DFT results

HSE06 hybrid DFT run on wurtzite ZnO (P63mc), S_O–S_O, charge +1, spin 1/2, about Cs symmetry, nucleus: S with 4 Zn at 2.27 to 2.34 Å, part of the defect and with the most spin, mean of 2 alike (remark: this charge is never the stable one; the isotropic part lacks core polarization) finished: sulfur-33 hyperfine interaction principal value closest to zero = -6.78 MHz, intermediate-magnitude principal value of the ³³S hyperfine tensor = -6.92 MHz, sulfur-33 hyperfine interaction principal value of greatest magnitude = 108 MHz
HSE06 hybrid DFT run on wurtzite AlN, S_N–v_N, charge -1, spin 1/2, about C1 symmetry, nucleus: S with 4 Al at 2.21 to 2.33 Å, part of the defect, 3.46 Å from the atom with the most spin (remark: the isotropic part lacks core polarization) finished: sulfur-33 hyperfine interaction principal value closest to zero = 2.55 MHz, intermediate-magnitude principal value of the ³³S hyperfine tensor = 2.73 MHz, sulfur-33 hyperfine interaction principal value of greatest magnitude = 3.11 MHz